DFT results

According to DD-RSH-CAM, In on Sn's site in α-SnO (P4/nmm) (remark: this charge state isn't settled) has a distance between In and its nearest neighbor O in the +1 charge state of 2.27 Å, a magnitude of the In displacement from its lattice site for defect charge +1 of 0.08 Å, a distance between In and its nearest neighbor O in the 0 charge state of 2.31 Å and a magnitude of the In displacement from its lattice site for defect charge 0 of 0.10 Å.